Computed values

At the PBEsol level, Si: the Si(001) surface with 2 Ge, 1 Sb and 1 Si added, structure 5fcd54 shows an energy referenced to the starting point of -0.21 eV.